{"formula": "CsTlTiSe3", "sg": "C2/m", "xc": "r²SCAN+rVV10", "electron mass (along b) [m_e]": 2.3, "electron mass (at 16° from a) [m_e]": 16, "electron mass (at 16° from the normal to the ab plane) [m_e]": 42}
{"formula": "Cr14MoO24", "sg": "P-1", "xc": "r²SCAN+U", "electron mass (at 4° from b) [m_e]": 25}
{"formula": "Sm2Co(SO4)2(TeO3)2", "sg": "No. 2", "xc": "r²SCAN+U", "electron mass (at 2° from a) [m_e]": 9.6}
{"formula": "GdHTe", "sg": "No. 187", "xc": "r²SCAN", "electron mass (in the ab plane) [m_e]": 3.1, "electron mass (along c) [m_e]": 1.4}
{"formula": "NaTl2TmF6", "sg": "No. 12", "xc": "r²SCAN", "electron mass (normal to the bc plane) [m_e]": 0.29, "electron mass (along b) [m_e]": 0.77, "electron mass (along c) [m_e]": 0.77}
{"formula": "RbLiB2Br8", "sg": "No. 148", "xc": "r²SCAN+rVV10", "electron mass (in the ab plane) [m_e]": 0.95, "electron mass (along c) [m_e]": 24}
{"formula": "Cs2MgCdAs2", "sg": "P-4m2", "xc": "r²SCAN+rVV10", "electron mass (in the ab plane) [m_e]": 0.21, "electron mass (along c) [m_e]": 0.85}
{"formula": "Ba3GaN3", "sg": "No. 176", "xc": "r²SCAN", "electron mass (in the ab plane) [m_e]": 0.22, "electron mass (along c) [m_e]": 0.63}
{"formula": "KMo3O6(PO4)2", "sg": "No. 11", "xc": "r²SCAN+U", "electron mass (along b) [m_e]": 2.8}
{"formula": "Na2SrNpTe4", "sg": "No. 10", "xc": "r²SCAN+rVV10", "electron mass (along b) [m_e]": 1.8, "electron mass (at 14° from a) [m_e]": 14, "electron mass (at 14° from the normal to the ab plane) [m_e]": 36}
{"formula": "Gd2GeI2", "sg": "No. 164", "xc": "r²SCAN+rVV10", "electron mass (in the ab plane) [m_e]": 0.30, "electron mass (along c) [m_e]": 1.4}
{"formula": "Ag3CuS2", "sg": "No. 88", "xc": "r²SCAN", "electron mass (in the ab plane) [m_e]": 0.48, "electron mass (along c) [m_e]": 0.55}
{"formula": "K3NdSm2O6", "sg": "No. 12", "xc": "r²SCAN", "electron mass (at 12° from [101]) [m_e]": 0.69, "electron mass (across that direction) [m_e]": 0.70}
{"formula": "Li4NiMoO6", "sg": "No. 5", "xc": "r²SCAN+U", "electron mass (at 4° from a) [m_e]": 1.9, "electron mass (along b) [m_e]": 2.2, "electron mass (at 4° from the normal to the ab plane) [m_e]": 3.7}
{"formula": "NaLiNbCl6", "sg": "No. 163", "xc": "r²SCAN+rVV10", "electron mass (in the ab plane) [m_e]": 3.3, "electron mass (along c) [m_e]": 13}
{"formula": "C8H24Cu5N34", "sg": "No. 2", "xc": "r²SCAN+rVV10", "electron mass (along a) [m_e]": 40}
{"formula": "potassium zinc phosphate", "sg": "No. 33", "xc": "r²SCAN", "electron mass (along c) [m_e]": 0.48, "electron mass (along b) [m_e]": 0.50, "electron mass (along a) [m_e]": 0.54}
{"formula": "ScPSe2S2", "sg": "P-1", "xc": "r²SCAN+rVV10", "electron mass (at 11° from a) [m_e]": 0.67, "electron mass (at 12° from the normal to the ac plane) [m_e]": 0.90, "electron mass (at 9° from the normal to the ab plane) [m_e]": 5.7}
{"formula": "FrRa2Cr2F11", "sg": "No. 139", "xc": "r²SCAN+U", "electron mass (in the ab plane) [m_e]": 9.9, "electron mass (along c) [m_e]": 3.2}
{"formula": "MnB2I8", "sg": "No. 12", "xc": "r²SCAN+U+rVV10", "electron mass (at 20° from [101]) [m_e]": 1.0, "electron mass (along b) [m_e]": 1.2, "electron mass (at 15° from [10−1]) [m_e]": 1.8}
{"formula": "RuC4O4F6", "sg": "P-1", "xc": "r²SCAN+rVV10", "electron mass (along a) [m_e]": 3.6}
{"formula": "AcNpTiO6", "sg": "No. 149", "xc": "r²SCAN", "electron mass (in the ab plane) [m_e]": 4.3, "electron mass (along c) [m_e]": 14}
{"formula": "Pb2(AsF6)(HF2)F2", "sg": "No. 2", "xc": "r²SCAN+rVV10", "electron mass (at 10° from [1−10]) [m_e]": 1.6, "electron mass (at 12° from [110]) [m_e]": 2.3, "electron mass (normal to the ab plane) [m_e]": 20}
{"formula": "Fr2ZnF4", "sg": "No. 139", "xc": "r²SCAN", "electron mass (in the ab plane) [m_e]": 0.40, "electron mass (along c) [m_e]": 0.36}
{"formula": "Ni2In-type barium hydride", "xc": "r²SCAN", "electron mass (in the ab plane) [m_e]": 0.55, "electron mass (along c) [m_e]": 0.32}
{"formula": "RbBiBeS3", "sg": "No. 11", "xc": "r²SCAN+rVV10", "electron mass (at 6° from [101]) [m_e]": 0.41, "electron mass (along b) [m_e]": 0.89, "electron mass (at 3° from [10−1]) [m_e]": 6.6}
{"formula": "Li4HfS4", "sg": "No. 12", "xc": "r²SCAN", "electron mass (along b) [m_e]": 0.24, "electron mass (along a) [m_e]": 2.1}
{"formula": "FeW(PO4)2", "sg": "No. 11", "xc": "r²SCAN+U", "electron mass (along b) [m_e]": 1.1, "electron mass (along a) [m_e]": 13}
{"formula": "BaCaMnSe3", "sg": "No. 63", "xc": "r²SCAN+rVV10", "electron mass (along a) [m_e]": 0.43, "electron mass (along b) [m_e]": 0.67, "electron mass (along c) [m_e]": 0.80}